Computed values

rhombohedral ZnInGaO4 (space group R3m), Al replacing In (Al_In), ordered structure, neutral defect, directionally averaged; HSE06 (partly with r2SCAN force constants) + T-matrix and Boltzmann transport (remark: the same calculation in r2SCAN missed its lab check; the real, disordered material conducts heat much less well); number density of defects degrading the 300 K lattice thermal conductivity by 10% 1.4e+20 per cm³